First-principles data

According to DFT-HSE06, the F_O-Ga_Mg associate in B1 magnesium monoxide (most stable configuration of each charge state) (remark: not checked against measurements) has an isotropic elastic dipole in charge state 0 (positive for lattice expansion) of 12.9 eV.

At the RPBE//rev-vdW-DF2 level, the reaction AlH3(N(CH3)3)* → AlH2(N(CH3)3)* + H* on Rh(111) precovered with 1.9 acac per nm² (1.57 nm² cell, acac: acetylacetonate) (remark: the top lies below the separated reactants or products) shows an Ea,app (from the gas-phase reactant) of -2.14 eV.

According to r2SCAN on HSE06 geometries, Tc on Hf's site in monoclinic HfO2 (P21/c) (charge +2, spin 1/2, about C1 symmetry, nucleus: Tc with 7 O at 1.82 to 2.27 Å, part of the defect and with the most spin) (remark: not checked against measurements) has a quadrupole coupling constant CQ of ⁹⁹Tc of 59.2 MHz.

According to DFT-r2SCAN, Pd_i migration in C-type yttrium sesquioxide (path: the lowest for long-range travel, charge 0) (remark: a rival form or path lies close; not checked against measurements) has a migration volume (positive if pressure raises the barrier) of -3.9 Å³, a dE_m/dε for in-plane biaxial strain, (001) plane (ε > 0 in tension, min. over orientations) of 24 meV/%, a rate of change of the diffusion barrier with equibiaxial tensile strain in the (001) plane, highest value over orientations of 55 meV/%, a (∂Em/∂ε)_min over orientations, uniaxial stress along [110], tension positive of -11 meV/% and a maximum strain derivative of the migration barrier over orientations, uniaxial stress along [110] (tensile strain positive) of 36 meV/%.

At the RPBE//rev-vdW-DF2 level, the fragmentation of adsorbed SiH2I2 into adsorbed SiH2I and one iodine adatom on the Si-terminated (111) face of C54 TiSi2 precovered with chlorine at an areal density of 10.3 atoms/nm² (periodic surface cell of 1.36 square nanometres) (remark: the surface itself rearranges; the layer rearranges into a lower form than its reference; the layer has a lower arrangement that the search missed; the barrier may be too high, as the path starts above the reactants' lowest state; counts from the reactant's rearranged layer; the top may be too high, as its layer is in a higher form than the reactant's; may include a further rebuilding of the surface; no saddle was found on the path; the reactant is unbound in this method, so this means little) shows an energy of the highest point on the proposed path relative to the adsorbed reactant of 3.09 eV.

At the r2SCAN molecular dynamics level, a recoil event initiated on the nitrogen sublattice of gallium mononitride (P63mc) (WZ, PKA coordinated by 4 Ga, 192 atoms, 0 K, recoil ≈3° off a bond axis and away from that neighbor, 68° to a PKA→bonded neighbor vector, 107° to c, impact parameter b = 1.4 Å for N 4.3 Å downrange, single run, E_PKA = 17.2 eV) shows a recoil atom displacement after 291.72 fs of 4.14 Å and a recoil atom displacement after 439.48 fs of 4.45 Å.

At the RPBE at r2SCAN's lattice level, the S_O-Zr_Si associate in alpha-quartz silicon(IV) oxide (P3221) (charge +3, C1 symmetry, local vibrational mode: the only one, mainly a stretch of O-S, in a phonon gap) (remark: its lab check passed, but had no case like this; may lie within the host's longitudinal optical band) shows a harmonic vibrational frequency of 842 cm^-1.

At the RPBE//rev-vdW-DF2 level, the dissociation of adsorbed Al(N(CH3)2)2(Cp) into adsorbed Al(N(CH3)2)2 and adsorbed Cp on Al/Ru-terminated RuAl(110) (remark: an adsorbate's ring lies on the surface, and has nearly left its metal) shows a forward barrier Ea,fwd, referenced to the adsorbed reactant of 0.64 eV.

At the r2SCAN+rVV10 level, one H atom on free-standing graphene with a Stone-Wales defect (at the transition state for passing through) (remark: bonds of the sheet break open) shows a total spin magnetic moment of 1 Bohr magnetons.

According to DFT-r2SCAN, Sc on Si's site next to a vacancy of C in 4H-SiC (P63mc) (on the hexagonal site of C and the quasi-cubic site of Si, net spin 0 μB at charge +1 and 1 μB at charge 0) (remark: such barriers missed their lab check, and real ones can be far lower) has a Marcus electron-capture barrier, q = +1 of 0.60 eV, a classical activation energy for hole capture at charge 0, from the CC diagram of 0.29 eV and a Marcus activation energy for hole capture by the defect in charge state 0 of 0.28 eV.

According to HSE06 on r2SCAN geometries, α-Ga2O3 (R-3c) with Ge on 6.25% of the Ga sites (2.6×10²¹ cm⁻³) (periodic array of neutral dopants, at the undoped r2SCAN lattice, no spin-orbit coupling) (remark: not checked against measurements) has an EF relative to the CB edge of 1.854 eV.

According to rev-vdW-DF2, the reaction CO* → C* + O* on Mo(110) precovered with 6.2 Br per nm² (1.12 nm² cell) (remark: not checked against measurements) has a reaction energy E_rxn, non-interacting separate adsorbates of -1.49 eV.

According to ωB97X-D3(BJ), gaseous Cr(C6H6)(CO)2⁻ (doublet, anion of: (benzene)dicarbonylchromium) has a stockholder (Hirshfeld) charge on Cr of 0.19 e, a Hirshfeld charge on the benzene ligand of -0.48 e, a Hirshfeld charge on each CO ligand of -0.35 e, a Hirshfeld ρs(Cr) of 0.90, a Hirshfeld spin population on the benzene ligand of 0.05 and a Hirshfeld α − β electron population per carbonyl ligand of 0.03.

At the HSE06 on r2SCAN geometries level, an H atom (of a hydroxyl; nearest O at 0.985 and 1.80 Å; its O has Ga at 1.93 Å (which has 4 O), Zn at 1.98 Å (4 O), In at 2.43 Å (6 O)) at an O vacancy holding two H (charge +2; as one H on metal and a hydroxyl; the missing O was bonded to 2 Ga and 1 Zn; nearest metals Ga at 1.6 Å, Zn at 2.7 Å, Ga at 2.8 Å, Ga at 2.8 Å and Ga at 3.1 Å) in amorphous In-Ga-Zn oxide (In:Ga:Zn = 1:2:1) (remark: such values missed their lab check, which had only other elements; a learned potential made the glass) shows a ²H quadrupole coupling constant C_Q of 0.235 MHz and a quadrupole asymmetry parameter η of 0.04.

At the RPBE on r2SCAN geometries level, Co on N's site in W2N (I41/amd) (remark: not checked against measurements; the host's order may not be its lowest) shows an E_sol(Co) vs. bulk Co and N2 of 3.25 eV.

At the HSE06 on r2SCAN+rVV10 geometries level, Ta-doped 2H-MoTe2 (P63/mmc, 12.5% of Mo sites substituted, 1.6×10²¹ cm⁻³) (bulk layered host at its undoped r2SCAN+rVV10 lattice constants, regularly spaced neutral dopants, without spin-orbit effects) (remark: not checked against measurements; unreliable, as the coarse k-mesh may polarize the carriers falsely) shows a VBM exchange splitting ΔEex (minority − majority) of 0.087 eV and a conduction band edge spin splitting (minority minus majority) of 0.023 eV.

At the r2SCAN+rVV10 level, the reaction Si-C + HBr → Si-Br + H-C of one molecule with one Si-C bond in a-SiOC (9 at.% C, H-free, Si42C10O64 supercell) (at one 1.97 Å bond picked for a low product, with the attacked Si bonded to 3 O and 1 C, and the leaving C to 4 Si at angles of 100°, 110° and 111° to the bond, with the molecule beside it, before it reacts) (remark: the glass is a bond-switching model) shows a Si···C separation of the attacked centre and the leaving atom of 1.97 Å, an internuclear distance r between the attacked silicon and the bromine of the attacking molecule of 5.15 Å, an internuclear distance r from the transferred H to the Br of the attacking molecule of 1.43 Å and a separation between the departing carbon and the hydrogen being transferred of 5.30 Å.

At the r2SCAN on HSE06 geometries level, the Hf_In-V_In associate in bixbyite diindium trioxide (charge -1, spin 1/2, on the In site with 6 O at a mean 2.18 Å and the In site with 6 O at a mean 2.19 Å, about C1 symmetry, nucleus: O with 3 In at 2.16 to 2.30 Å, with the most spin) (remark: this charge is never the stable one; in a test radical the isotropic part was over 25% off the all-electron value) shows an isotropic part of the ¹⁷O hyperfine tensor of -89.2 MHz and an electron–nuclear dipolar coupling constant T for ¹⁷O (A∥ = A_iso + 2T) of -116 MHz.

According to HSE06 on r2SCAN geometries, an O atom (bonded to 2 Ga and 1 Zn; 3.32 Å from the defect) at an O vacancy with one H 2.0 Å away (charge -1; as H on metal; the missing O was bonded to 1 In and 2 Ga; the metals nearest to the vacant site are In at 1.5 Å, Ga at 2.0 Å, Ga at 2.6 Å, Zn at 3.3 Å and Ga at 3.4 Å) in a-InGaZnO (In:Ga:Zn = 2:3:1) (remark: such values missed their lab check; a learned potential made the glass; it may ionize in a larger cell; metals trap two of the electrons, and in HSE06 such forms are almost never as stable as charge +1) has a ¹⁷O quadrupolar coupling constant C_Q of 5.62 MHz.

According to TASK on r2SCAN geometries, bulk InAs (F-43m) in which 3.12% of the arsenic sites are occupied by antimony (impurity density 5.6×10²⁰ cm⁻³) (neutral dopants in a periodic supercell, lattice constants fixed at the undoped r2SCAN+rVV10 values, without SOC) (remark: not checked against measurements) has a cell volume times rms matrix element of the dopant potential between conduction states separated by 0.90 Å⁻¹ and lying 1.27 eV from the band edge of 66 eV Å³.

According to HSE06-D3(BJ)//r2SCAN+rVV10, the reaction MgI* + F* + SiI4(g) → MgI2* + SiFI3(g) at a top Mg atom (originally bonded to 5 F) on MgF2(110) surface (in-plane supercell area: 1.58 nm2) (remark: not checked against measurements; a state may be metastable) has a ligand uptake energy (negative = exothermic) of 0.57 eV.

According to harmonic transition-state theory on RPBE//rev-vdW-DF2, CF3CCHC(CF2)O* → CF2CCHC(CF2)O* + F*, Al/Cu-terminated θ-CuAl2(101) has a log10 of the forward rate constant in s⁻¹ at 200 °C of 9.5, a log10 of the forward rate constant in s⁻¹ at 300 °C of 10.0, a log10 of the forward rate constant in s⁻¹ at 400 °C of 10.4 and a lg(k_rev/s⁻¹) at 300 °C, site-normalised, unit coverages of -4.4.

According to HISS, DB_N (Si–N–Si site) in the vicinity of the SiO2-on-Si3N4 interface (2.8 Å into the amorphous Si3N4 from interface 2, total charge 0, reaction: N-H → bare N + H on a nearby anion) (remark: one path at one site in one model; not checked against measurements) has a forward barrier height of 1.80 eV, an ETS − EFS of 0.18 eV and an energy difference between final and initial states, E_f − Ei of 1.62 eV.

According to optB88-vdW on rev-vdW-DF2 geometries, an ordered monolayer of the phosphonic acid C18H39O3P (R-PO(OH)2 → RPO3H* + ½ H2, R = octadecyl) on bare WC(0001), ending in W (3.9 molecules per square nanometre, with 2 in the computational cell) (remark: not checked against measurements) has a per-molecule reaction energy ΔEr (from the uncoated surface and gaseous reactant, ΔEr < 0 favorable) of -4.83 eV.